DFT results

Ni2O3 (space group C2/m), temperature: 300 / Boltzmann equation in r2SCAN+U (remark: without scattering by spins) / mean lattice thermal conductivity at 300 K by the Boltzmann equation in r2SCAN+U 24.67 W/(m K) / lattice thermal conductivity in r2SCAN+U at 300 K in the worst direction 8.18 W/(m K) / ratio of the lattice thermal conductivity in r2SCAN+U at 300 K in the best direction to that in the worst 5.3
(10-11) Al9Co2Sr surface (space group P6/mmm), without spin polarization / r²SCAN / surface energy 1.49 J/m²
Zn2TeS (space group I-42d) / an optimally tuned hybrid (PBE-based) / tuned share of exact exchange at short range 33.6 % / spread of the Wannier function that it's tuned on 3.60 Å²
(201) Sr3Li4Ge2N6 surface (space group C2/m) / r²SCAN / ionization potential 2.96 eV
Ag7Y2O2Br7Cl2 (space group I4/mmm) / r²SCAN / energy of formation -1.31 eV per atom
Ge5P6 (space group C2/m) / HSE06 / computed band gap 0.62 eV
Rb4Te3S3 (space group P1) / r2SCAN+rVV10 / shear modulus 11 GPa / Young's modulus 27 GPa
MoMgF6 (space group R-3) / r2SCAN+U+rVV10 / energy of formation -3.16 eV per atom